First-principles data

amorphous InGaZnO4 of low density (5.24 g/cm³), In atom (bonded to 6 O; to 7 O without the defect; 2.93 Å from the defect) at an O vacancy holding two H (charge +2; as one H on metal and a hydroxyl; the missing O was bonded to 2 In and 2 Zn; nearest metals In at 2.0 Å, In at 2.2 Å, Zn at 2.2 Å, Zn at 2.3 Å and Ga at 3.4 Å) | HSE06 on r2SCAN geometries (remark: such values missed their lab check, which had only other elements; a learned potential made the glass; the sign means little, as η is near 1) | quadrupole coupling C_Q of ¹¹⁵In 178 MHz
amorphous-phase In<sub>2</sub>O<sub>3</sub>, In atom (bonded to 4 O; 3.84 Å from the defect) at an O vacancy (charge +2; the missing O was bonded to 3 In; nearest metals In at 2.4 Å, In at 2.6 Å, In at 2.8 Å, In at 3.8 Å and In at 3.9 Å) | r²SCAN (remark: such values missed their lab check, which had only other elements; a learned potential made the glass) | quadrupole coupling C_Q of ¹¹⁵In -236 MHz | field-gradient asymmetry η 0.45
a-In–Ga–Zn–O with cation ratio In:Ga:Zn = 2:1:1, In atom (bonded to 6 O at 2.15 to 2.23 Å), defect-free, quenched sample 1 | r²SCAN (remark: such values missed their lab check, which had only other elements; a learned potential made the glass; the sign means little, as η is near 1) | quadrupole coupling C_Q of ¹¹⁵In -61 MHz | field-gradient asymmetry η 0.94
a-In–Ga–Zn–O with cation ratio In:Ga:Zn = 5:1:3, In atom (bonded to 6 O at 2.16 to 2.28 Å), defect-free, quenched sample 1 | r2SCAN with semicore states (remark: such values missed their lab check, which had only other elements; a learned potential made the glass) | quadrupole coupling C_Q of ¹¹⁵In -165 MHz